## ordered Sr0.75Ca0.25O (space group Pm-3m)
PBEsol results
conduction-band effective mass: 0.52 m_0

## Ba2SrMg3O6 (space group C2)
HSEsol results
conduction-band effective mass: 0.42 m_0

## RbSiH3 (space group P21/m)
r2SCAN+D3(BJ) results
conduction-band effective mass: 0.72 m_0

## ZnAl2Se2S2 (space group P-42m)
MS1 results
conduction-band effective mass: 0.25 m_0